First-principles data

formula  system  functional  remark  result
melt-quenched amorphous InGaZnO4 (quench rate 3 K/ps)  Ga atom (bonded to 5 O at 1.86 to 1.98 Å), sample 3, generated by quenching, no defect introduced  r2SCAN  such values missed their lab check; a learned potential made the glass  gallium-71 quadrupolar coupling C_Q 18.0 MHz; η (EFG) 0.73
clean Ru(0001) surface  bis(cyclopentadienyl)ruthenium adsorbed on a full inhibitor layer of butanal (bound by butanal → C4H7O* + ½ H2; 3.8 per nm²), A = 1.57 nm² per cell  optB88-vdW//r²SCAN+rVV10  not checked against measurements  non-dissociative adsorption energy (negative if bound) -0.83 eV
wurtzite Al0.67Sc0.33N with 8.33% La on the cation sublattice  (0001) thin film, in-plane biaxial strain +1%, one Al28Sc16La4N48 quasirandom supercell, homogeneous ferroelectric switching along the path through the planar h-BN-like configuration  r²SCAN+rVV10  not checked against measurements  energy barrier for polarization reversal 247.4 meV per formula unit; total energy change on polarization reversal with the dopant configuration frozen 11.1 meV per formula unit; c-axis spontaneous polarization, half the polarization change on switching 98.2 μC/cm²
Si (Fd-3m) with Tl on 3.12% of the Si sites (1.5×10²¹ cm⁻³)  periodic array of neutral dopants, at the undoped r2SCAN lattice, no spin-orbit coupling  HSE06 on r²SCAN geometries  not checked against measurements  VBM position above E_F 0.339 eV; depth of the Fermi level below the CBM 1.187 eV
the gas-phase reaction SiMe3(NEt2) + NH3 → SiMe2(NH2)(NEt2) + CH4  -  CCSD(T)//PBE0-D3(BJ)  not checked against measurements; the barrier from the reactants' complex may be much higher  single-step enthalpy barrier at 298 K from separated reactants 217.9 kJ/mol
the aqueous equilibrium [As(OH)3] + H4SiO4 ⇌ [As(H3SiO4)(OH)2] + H2O  ligand, in any protonation state: silicate  ωB97M-V/SMD//B3LYP-D4 with 12 explicit outer waters plus a DLPNO-CCSD(T) correction found without them  not checked against measurements, and ωB97M-V/SMD's mean absolute error on binding constants is 1.8 log units; a structure keeps a stray imaginary mode  log K_eq at 25 °C 0.9
gaseous AlCl(SMe)⁺  singlet, cation of: chloro(methanethiolato)aluminium  ωB97X-D3(BJ)  -  Hirshfeld charge on Al 0.85 e; Hirshfeld charge on Cl -0.02 e; Hirshfeld charge on the methanethiolato ligand 0.17 e
HfOF2 (amorphous)  reaction Hf(hfac)3* + F* + Hhfac(g) → Hf(hfac)4* + HF(g) at a top Hf atom (originally bonded to 6 F), surface area of 1.39 nm² per cell  HSE06-D3(BJ)//r²SCAN+rVV10  not checked against measurements; a state may be metastable; crowded by its periodic images; one site of one small amorphous model  energy change on ligand uptake 0.70 eV
rutile TiO2 with 1 Dy for Ti and 1 F for O in 8 formula units  lowest arrangement found, stress-free, space group Cm  r²SCAN+rVV10  not checked against measurements  average length of the bonds to titanium 1.934 Å; shortest nearest-neighbour bond length at Ti sites 1.822 Å; effective coordination number (ECN) of titanium 5.4; largest Ti displacement magnitude u_max from ideal positions 0.28 Å; average length of the bonds to dysprosium 2.203 Å; shortest nearest-neighbour bond length at Dy sites 2.165 Å
P21/c Hf0.5Zr0.5O2 with 18.8% of the cations replaced by Nd, charge-balanced by O vacancies at 4.69% site concentration  unstressed, disorder represented by a single Hf13Zr13Nd6O61 quasirandom cell  HSE06  not checked against measurements; a more distorted form of the stress-free monoclinic phase is lower  minimum pseudocubic lattice parameter 5.242 Å; second-longest pseudocubic lattice parameter 5.243 Å; largest of the three pseudocubic cell lengths 5.378 Å
SiH2F* → SiH2* + F* on Mo(110)  -  rev-vdW-DF2  this method missed its lab check  intrinsic activation energy of the surface step, from the adsorbed reactant 0.77 eV
wurtzite GaN with 50% Gd on the cation sublattice  fully relaxed, single Ga24Gd24N48 SQS, single domain  r²SCAN+rVV10  -  clamped-ion e33 -0.71 C/m²; e33, ionic part 2.91 C/m²; C33 (clamped-ion) 298 GPa